Q: What does r2SCAN give for a Zn atom (bonded to 4 O; 2.59 Å from the defect) at interstitial H (charge +1; as a hydroxyl; nearest metals Zn at 2.4 Å, Ga at 2.5 Å, Zn at 2.6 Å, Zn at 2.6 Å and Zn at 2.8 Å) in gallium zinc oxide (amorphous, 1 Ga per 5 Zn) (remark: not checked against measurements; a learned potential made the glass; includes a lasting rearrangement of the glass; without the cell's charged background, about 0.2 eV higher per unit of positive charge; with the core hole its sign may differ)?
A: The initial-state Zn 1s binding-energy shift (relative to its element's mean in the defect-free film) is 0.18 eV and the initial-state Zn 1s binding-energy shift (relative to the same atom without the defect) is 0.30 eV.